First-principles data

With HSE06, we obtain for C3H7NO4 (space group Pna21) a theoretical minimum direct band gap of 4.95 eV and a theoretical energy gap including spin-orbit interaction of 4.92 eV.